reaction RuF* → Ru* + F* on Ru/Si-terminated CsCl-type RuSi(110) precovered with 14.4 Ru per nm², 0.97 nm² cell; rev-vdW-DF2 (remark: the surface itself rearranges; the program warned about an electronic state); transition-state Ru–F bond length for the bond being broken: 2.60 Å; TS imaginary mode frequency with a frozen slab (absolute value): 127 cm-1; net QTAIM charge on the adsorbate in the transition state: -0.56 e; ZPE correction to E$_a$,fwd: -0.02 eV